| Crystal | Method | Remark | Formation energy relative to NH₃(g) and H₂(g) [eV] |
|---|---|---|---|
| NH2 adsorbed on W(110) | optB88-vdW//rev-vdW-DF2 | the same calculation in rev-vdW-DF2 missed its lab check | -1.36 |